Simulation summary

Q: What does PBE give for tetragonal CrSi$_2$ (space group I4/mmm)?
A: The lattice parameter along the a axis is 3.081 Å and the c lattice constant is 7.528 Å.

Task: estimate the PBEsol result for mercury incorporated on the strontium sublattice (Hg$_\text{Sr}$) in fluorite-type SrCl$_2$ (sublattice concentration 1/16).
Answer: lattice parameter along the a axis 6.909 Å, ⟨d⟩ from the doped site to its 8 NNs 2.952 Å and change in average atomic volume 0.059 %

Task: estimate the PBEsol result for Li substituting for Mg (site 1 of 2) in MgZn3O4 (space group P3m1) (16.7% Li).
Answer: lattice parameter along the a axis 3.239 Å, c lattice constant 20.74 Å, ⟨d⟩ from the doped site to its 4 NNs 1.979 Å and change in average atomic volume -0.659 %

Q: What does r2SCAN give for monoclinic HfMoO$_5$ (space group Cm)?
A: The lattice parameter along the a axis is 13.12 Å, the lattice parameter b is 3.832 Å, the c lattice constant is 3.946 Å, the theoretical density is 5.932 g/cm^3, the mean nearest-neighbour distance is 1.874 Å and the β angle of the conventional unit cell is 90.47 degrees.